First-principles data

Task: estimate the r2SCAN meta-GGA result for NaIr2Ga2 [P4/mbm].
Answer: average QTAIM atomic volume of Na 8.0 Å3, average QTAIM atomic volume of Ir 22.5 Å3 and average QTAIM atomic volume of Ga 12.1 Å3

Task: estimate the r2SCAN meta-GGA result for Ti4NiIr [P4/mmm].
Answer: second-order elastic constant C11 299 GPa, second-order elastic constant C12 105 GPa, second-order elastic constant C13 130 GPa, second-order elastic constant C33 219 GPa, second-order elastic constant C44 94.1 GPa and second-order elastic constant C66 78.5 GPa